Computed values

pristine ruthenium (0001) substrate, surface Ru atom (bonded to 9 Ru, and to C of the adsorbate; 0.1 Å above the adsorbate-free surface's top heavy atom) beside intact adsorbed Co(CO)3(NO), surface coverage 0.99 nm⁻²; PBEsol ΔSCF on r2SCAN+rVV10 geometries (remark: its lab check passed, but had no case like this; partly dissociated, with a bond stretched by over 18%); Ru 3d5/2 binding energy (referenced to the Fermi level, calibrated to one measured line) 279.75 eV; ruthenium 3d5/2 core-electron binding energy shift (ΔCEBE) from the same level in the substrate -0.24 eV